Computed values

Calculations on Ta5Mn4Ir (P4/mmm) (-1.2% uniaxial strain along [110]) with DFT (r2SCAN) yield a computed band gap of 0.0 eV.
With SevenNet-l3i5 (machine-learned potential), we obtain for CaAgF4 (I4/mcm) a shear modulus (Hill average) of 26.49 GPa, a Young's modulus (Hill average) of 70.29 GPa, an elastic constant C11 of 98.71 GPa, an elastic constant C12 of 48.30 GPa, an elastic constant C13 of 49.16 GPa and an elastic constant C33 of 121.2 GPa.
With DFT (r2SCAN), we obtain for infinite-layer SrCuO2 (P4/mmm) (+1.5% uniaxial strain along [001]) a mean transverse strain of -0.175 %.
With HSE06+D3, we obtain for CdN3 (P2_1/c) a computed smallest direct gap of 2.400 eV.
Calculations on HfPd2Cu (P4/mmm) with DFT (r2SCAN) yield a bulk modulus of 176 GPa.
Calculations on NbS2 (niobium disulphide) (P6_3/mmc) with r2SCAN+D3(BJ) yield a lattice constant a of 3.348 Å, a lattice constant c of 23.55 Å, a density of 4.561 g/cm³ and a mean distance to the nearest neighbour of 2.470 Å. When NbS2 (phase not stated) is measured, the density is 4.4 g/cm³.
With GW (G₀W₀@HSE06), we obtain for Rb5AgO2Te (P4/mmm) a computed smallest direct gap of 2.965 eV.
With r2SCAN+D3(BJ), we obtain for C14H24Ge2 (C2/m) (at 4 GPa) a volume of 8 Å³/atom.